formula  symmetry  case  theory  shortest Nb–O separation, defect charge 0 [Å]  displacement of Nb from the lattice site in charge state 0 [Å]  shortest Nb–O separation, defect charge -1 [Å]  displacement of Nb from the lattice site in charge state -1 [Å]
ordered PbZr0.5Ti0.5O3  R3m, no. 160  Pb-site Nb, at the 3a Wyckoff position with 9 O nearest neighbours, average distance 2.77 Å  DD-RSH-CAM  2.05  0.99  2.08  1.17